DFT results

NbS (niobium monosulfide) (P-6m2, no. 187), [1-100] axis strained uniaxially by -0.75% | HSE06 | density of states within about 0.2 eV of the Fermi level: 0.509 states/eV per atom | mean Fermi velocity: 6.863 10⁵ m/s | energy relative to the unstrained cell: 0.577 meV/atom | uniaxial stress, positive in tension: -1.780 GPa
fluorite-type nickel disilicide | rSCAN | density of states within about 0.2 eV of the Fermi level: 0.274 states/eV per atom | mean Fermi velocity: 6.691 10⁵ m/s
Hf3Nb3Pt2 (Pmm2), -4.5% uniaxial strain along [010] | rev-vdW-DF2 | density of states within about 0.2 eV of the Fermi level: 0.644 states/eV per atom
V2B (I4/mcm, no. 140) | PBEsol | density of states within about 0.2 eV of the Fermi level: 0.615 states/eV per atom
Co7Pb (I4/mmm, no. 139) | LDA | density of states within about 0.2 eV of the Fermi level: 1.370 states/eV per atom | spin polarisation near the Fermi level: -67.85 % | largest spin moment on one atom: 1.522 μB
Mg3Lu4Al (P4/mmm, no. 123), in the unit cell of Mg3Sc4Al | AM05 | density of states within about 0.2 eV of the Fermi level: 0.801 states/eV per atom
NbRe2S2Se4 (P3m1) | r2SCAN+D3(BJ) | density of states within about 0.2 eV of the Fermi level: 0.810 states/eV per atom
Pb3Ge5 (R3m, no. 160), in the unit cell of Sn3Ge5 | mBEEF | density of states within about 0.2 eV of the Fermi level: 0.193 states/eV per atom
Ta4VMn5 (P4/mmm, no. 123), (001) plane strained biaxially by -1% | HSE06 | density of states within about 0.2 eV of the Fermi level: 0.177 states/eV per atom | energy relative to the unstrained cell: 5.215 meV/atom | mean in-plane stress, positive in tension: -6.099 GPa
Au2CuSn4 (C2/m, no. 12), (010) plane strained biaxially by +4.5% | OFR2 | density of states within about 0.2 eV of the Fermi level: 0.389 states/eV per atom
Hf6CrSn2 (P-62m, no. 189) | MS1 | density of states within about 0.2 eV of the Fermi level: 0.820 states/eV per atom
Hf2TaS2Se4 (P3m1, no. 156), [0001] axis strained uniaxially by -1.6% | vdW-DF-C09 | density of states within about 0.2 eV of the Fermi level: 0.310 states/eV per atom
TiTaIrNi5 (Pmm2, no. 25) | HSE06 (remark: doubtful) | density of states within about 0.2 eV of the Fermi level: 0.231 states/eV per atom
ReRuFeAl (F-43m), on the lattice of MnRuFeAl | LDA | density of states within about 0.2 eV of the Fermi level: 1.023 states/eV per atom | mean Fermi velocity: 2.245 10⁵ m/s | spin polarisation near the Fermi level: 60.21 % | largest spin moment on one atom: 1.007 μB
Ta3Ru3Pd2 (Pmmm), -2.25% biaxial strain in the (100) plane | MS-PBEl | density of states within about 0.2 eV of the Fermi level: 0.701 states/eV per atom
AuVTe2 (R-3m, no. 166), 15 GPa | WC | density of states within about 0.2 eV of the Fermi level: 0.420 states/eV per atom
Fe7Sn (I4/mmm) | r2SCAN | density of states within about 0.2 eV of the Fermi level: 0.507 states/eV per atom | spin polarisation near the Fermi level: -34.39 % | largest spin moment on one atom: 2.766 μB
Mn2FeCo (Imm2, no. 44) | LDA | density of states within about 0.2 eV of the Fermi level: 1.399 states/eV per atom | mean Fermi velocity: 2.159 10⁵ m/s | spin polarisation near the Fermi level: 19.82 % | largest spin moment on one atom: 1.955 μB | magnetocrystalline anisotropy (positive for an easy axis): 0.042 meV/atom | magnetocrystalline anisotropy per volume (positive for an easy axis): 0.649 MJ/m³
AlCo3 (Pm-3m, no. 221) | HLE17 | density of states within about 0.2 eV of the Fermi level: 0.605 states/eV per atom | mean Fermi velocity: 3.131 10⁵ m/s | spin polarisation near the Fermi level: -44.76 % | largest spin moment on one atom: 1.467 μB
TaGe2 (tantalum digermanide) (I4/mmm, no. 139) | OFR2 | density of states within about 0.2 eV of the Fermi level: 0.271 states/eV per atom | mean Fermi velocity: 7.996 10⁵ m/s | energy relative to the P6222 structure: 46.42 meV/atom
NbW2Pt2Al4 (C222, no. 21), 4 GPa | rVV10 | density of states within about 0.2 eV of the Fermi level: 0.689 states/eV per atom
LaMnIn5 (P4/mmm, no. 123), (100) plane strained biaxially by -1% | WC | density of states within about 0.2 eV of the Fermi level: 0.598 states/eV per atom | spin polarisation near the Fermi level: -27.10 % | largest spin moment on one atom: 2.963 μB
AlB2-type TaB2 (P6/mmm) | LDA | density of states within about 0.2 eV of the Fermi level: 0.314 states/eV per atom | mean Fermi velocity: 9.181 10⁵ m/s
Ni2AgCu5 (Pmm2, no. 25) | HISS | density of states within about 0.2 eV of the Fermi level: 0.273 states/eV per atom